r²SCAN+rVV10 predicts that the tetragonal Ti5Se4(100)/orthorhombic AlGaN2(010) [wurtzite (10-10)] interface (remark: this method failed a lab check: work of separation) has a work of separation of 0.779 J/m².